With r2SCAN+D3, we obtain for monoclinic MgTiO2(OH)2 in P2_1/c a volumetric mass density of 3.53 g cm⁻³ and an energy above the convex hull of competing phases of 18 meV/atom.
Calculations on rhombohedral LaAl2Ge2 in R-3m with PBE yield a volumetric mass density of 4.72 g cm⁻³, an energy above the convex hull of competing phases of 31 meV/atom, a crystal binding energy relative to isolated atoms of 4.16 eV/atom and a N(EF) of 0.19 per eV per atom.
Calculations on hexagonal NbBS in P6_3/mmc with r2SCAN+rVV10 yield a volumetric mass density of 5.36 g cm⁻³, an energy above the convex hull of competing phases of -42 meV/atom, a crystal binding energy relative to isolated atoms of 6.46 eV/atom and a N(EF) of 0.10 per eV per atom.
Calculations on tetragonal Hg3Cl2 in I4/mmm with r2SCAN+D3 yield a volumetric mass density of 6.92 g cm⁻³ and an energy above the convex hull of competing phases of 90 meV/atom.
Calculations on rhombohedral YCo2Si in R-3m with PBE yield a volumetric mass density of 6.04 g cm⁻³, an energy above the convex hull of competing phases of 104 meV/atom, a crystal binding energy relative to isolated atoms of 5.19 eV/atom and a N(EF) of 0.88 per eV per atom.
Calculations on monoclinic Tl2PbSb2O5 in Cm (no spin) with vdW-DF-cx yield a volumetric mass density of 7.79 g cm⁻³.
With r2SCAN, we obtain for TaW3C in P4/nmm (no spin) a volumetric mass density of 17.50 g cm⁻³, a crystal binding energy relative to isolated atoms of 8.12 eV/atom and a N(EF) of 0.51 per eV per atom.
With r2SCAN+rVV10, we obtain for triclinic vanadium(III) sulfate in P1 a volumetric mass density of 2.82 g cm⁻³ and a crystal binding energy relative to isolated atoms of 4.90 eV/atom.
With r2SCAN, we obtain for monoclinic Mg7Au in C2/m a volumetric mass density of 3.62 g cm⁻³, an energy above the convex hull of competing phases of 69 meV/atom, a crystal binding energy relative to isolated atoms of 2.07 eV/atom and a N(EF) of 0.34 per eV per atom.
With r2SCAN, we obtain for BiRuTcO6 in P-31c a volumetric mass density of 7.23 g cm⁻³, an energy above the convex hull of competing phases of 46 meV/atom and a crystal binding energy relative to isolated atoms of 4.90 eV/atom.
With PBE, we obtain for cubic PbVO3 a volumetric mass density of 8.59 g cm⁻³, an energy above the convex hull of competing phases of 115 meV/atom, a crystal binding energy relative to isolated atoms of 5.39 eV/atom and a N(EF) of 0.42 per eV per atom.
With r2SCAN+U, we obtain for tetragonal Cs6V2Cl7F5 in P4/mmm a volumetric mass density of 3.86 g cm⁻³ and an energy above the convex hull of competing phases of 34 meV/atom.
Calculations on rhombohedral La4Ti3O12 in R-3 with r2SCAN yield a volumetric mass density of 6.32 g cm⁻³, an energy above the convex hull of competing phases of 9 meV/atom and a crystal binding energy relative to isolated atoms of 7.01 eV/atom.
Calculations on Ca2CdTeO6 in P21/c with r2SCAN yield a volumetric mass density of 5.40 g cm⁻³, an energy above the convex hull of competing phases of -2 meV/atom and a crystal binding energy relative to isolated atoms of 4.64 eV/atom.
Calculations on cubic Hg3Te2Br2 in I2_13 with r2SCAN yield a volumetric mass density of 7.33 g cm⁻³, an energy above the convex hull of competing phases of -49 meV/atom and a crystal binding energy relative to isolated atoms of 1.66 eV/atom. Experiment gives it a density of 7.59 g/cm³ (cubic, calculated from X-ray cell).
Calculations on ZnMnF6 in R-3 with PBE yield a volumetric mass density of 3.81 g cm⁻³, an energy above the convex hull of competing phases of -63 meV/atom and a crystal binding energy relative to isolated atoms of 3.83 eV/atom.
Calculations on NaBi(IO3)4 in P1 with PBE yield a volumetric mass density of 4.96 g cm⁻³ and an energy above the convex hull of competing phases of 29 meV/atom.
Calculations on URe2 in Cmcm with PBE yield a volumetric mass density of 18.63 g cm⁻³, an energy above the convex hull of competing phases of -12 meV/atom, a crystal binding energy relative to isolated atoms of 7.33 eV/atom and a N(EF) of 1.53 per eV per atom.
With r2SCAN, we obtain for La2CuSbS5 in Ima2 a volumetric mass density of 5.31 g cm⁻³, an energy above the convex hull of competing phases of -2 meV/atom and a crystal binding energy relative to isolated atoms of 4.77 eV/atom.
Calculations on monoclinic Li2OsO3 in C2/m with r2SCAN yield a volumetric mass density of 7.84 g cm⁻³ and a crystal binding energy relative to isolated atoms of 4.94 eV/atom.
With PBE, we obtain for monoclinic potassium tetrachlorozincate in P2_1 a volumetric mass density of 2.18 g cm⁻³, an energy above the convex hull of competing phases of -23 meV/atom and a crystal binding energy relative to isolated atoms of 2.92 eV/atom.
Calculations on NbS in Pnma with PBE yield a volumetric mass density of 6.51 g cm⁻³, an energy above the convex hull of competing phases of 51 meV/atom, a crystal binding energy relative to isolated atoms of 5.99 eV/atom and a N(EF) of 0.64 per eV per atom.
Calculations on rhombohedral MnReF6 in R-3 with r2SCAN+U yield a volumetric mass density of 5.31 g cm⁻³ and an energy above the convex hull of competing phases of -51 meV/atom.
Calculations on BaIn2Sn4 in Cc with PBE yield a volumetric mass density of 5.51 g cm⁻³, an energy above the convex hull of competing phases of 42 meV/atom and a crystal binding energy relative to isolated atoms of 2.97 eV/atom.
Calculations on VTeS in C2/m with r2SCAN yield a volumetric mass density of 4.89 g cm⁻³, an energy above the convex hull of competing phases of 105 meV/atom, a crystal binding energy relative to isolated atoms of 4.09 eV/atom and a N(EF) of 0.41 per eV per atom.
Calculations on cubic holmium nitride in Fm-3m with r2SCAN yield a volumetric mass density of 10.38 g cm⁻³. In the lab, HoN (Fm-3m) shows a density of 10.26 g/cm³ (cubic, theoretical).
Calculations on Mg3FeAl9Si5 in P-62m with r2SCAN yield a volumetric mass density of 2.89 g cm⁻³, an energy above the convex hull of competing phases of 32 meV/atom, a crystal binding energy relative to isolated atoms of 3.71 eV/atom and a N(EF) of 0.21 per eV per atom.
Calculations on MgBe2(PO4)2 in C2 with r2SCAN+U yield a volumetric mass density of 2.88 g cm⁻³.
Calculations on LiMnS2 in I-42d with r2SCAN+rVV10 yield a volumetric mass density of 2.78 g cm⁻³, a crystal binding energy relative to isolated atoms of 3.83 eV/atom and a N(EF) of 0.342 per eV per atom.
Calculations on Li2NiSi in F-43m with PBE yield a volumetric mass density of 3.60 g cm⁻³, an energy above the convex hull of competing phases of 14 meV/atom, a crystal binding energy relative to isolated atoms of 3.50 eV/atom and a N(EF) of 0.42 per eV per atom.
With r2SCAN, we obtain for CsTlPb in P1 (no spin) a volumetric mass density of 6.72 g cm⁻³ and a crystal binding energy relative to isolated atoms of 2.08 eV/atom.
Calculations on Hf2Au2In in P42/mnm with r2SCAN yield a volumetric mass density of 14.46 g cm⁻³, an energy above the convex hull of competing phases of 23 meV/atom, a crystal binding energy relative to isolated atoms of 4.91 eV/atom and a N(EF) of 0.37 per eV per atom.